formula, space group, system, theory, calculated smallest direct gap [eV]
cesium lithium iodide (CsLiI2), No. 129, "(100) face, 11.0 Å thick film", GW (G₀W₀@PBEsol), 6.354